Task: estimate the r2SCAN result for a (10-11)-oriented slab of Pt2B (about 10 Å thick, with Au for the outermost Pt).
Answer: mean density of states in a window of roughly ±0.2 eV centred on EF 0.272 states/eV per atom

Task: estimate the HSE06 result for Pt3Ag7 (Pmm2).
Answer: mean density of states in a window of roughly ±0.2 eV centred on EF 0.379 states/eV per atom

Q: What does r2SCAN give for the (001) surface of MnRhP (Pnma) (10.5 Å film)?
A: The mean density of states in a window of roughly ±0.2 eV centred on EF is 0.412 states/eV per atom, the near-EF spin polarization is -7.97 % and the largest on-site spin moment is 4.013 Bohr magnetons.

Task: estimate the r2SCAN result for a (001)-oriented SrIrO4 surface (C2/c) (7.6 Å film).
Answer: mean density of states in a window of roughly ±0.2 eV centred on EF 0.696 states/eV per atom

Q: What does r2SCAN give for the (100) surface of CaRuCuSi2 (I-4m2) (6.0 Å film)?
A: The mean density of states in a window of roughly ±0.2 eV centred on EF is 0.468 states/eV per atom.

Task: estimate the HSE12s+SOC result for the (110) surface of PtGaGe (F-43m) (6.3 Å film) (remark: doubtful).
Answer: mean density of states in a window of roughly ±0.2 eV centred on EF 0.327 states/eV per atom

Q: What does PBEsol give for NiBiTe (P3m1)?
A: The mean density of states in a window of roughly ±0.2 eV centred on EF is 0.415 states/eV per atom and the ⟨vF⟩ is 7.557 10⁵ m/s.

Q: What does HSE06 give for a (100)-oriented YPt2Cu surface (I4/mmm) (10.2 Å film) (remark: doubtful)?
A: The mean density of states in a window of roughly ±0.2 eV centred on EF is 0.336 states/eV per atom.

Q: What does LDA give for a (001)-oriented ZrCoGe surface (P4/nmm) (12.8 Å film)?
A: The mean density of states in a window of roughly ±0.2 eV centred on EF is 0.868 states/eV per atom.

Task: estimate the WC result for MgSc2Pd4Sn (R-3m).
Answer: mean density of states in a window of roughly ±0.2 eV centred on EF 0.405 states/eV per atom

Q: What does LDA give for a (001)-oriented slab of MgPd2As (about 8 Å thick (on the ordered crystal's own axes), with In for the outermost Mg)?
A: The mean density of states in a window of roughly ±0.2 eV centred on EF is 0.473 states/eV per atom.

Task: estimate the PBEsol result for a (0001)-oriented VW8Mo4 surface (R-3m) (11.7 Å film).
Answer: mean density of states in a window of roughly ±0.2 eV centred on EF 0.707 states/eV per atom